Computed values

## NaP2BiSe6 [P21], +1% biaxial strain in the (001) plane, other dimensions held
MACE-MPA-0 (machine-learned potential) results
energy relative to the unstrained cell: 0.632 meV/atom
mean in-plane stress, positive in tension: 0.362 GPa

## NbRuMo [P3m1]
DFT (PBEsol) results
density of states within about 0.2 eV of the Fermi level: 1.213 states/eV per atom
mean Fermi velocity: 3.840 10⁵ m/s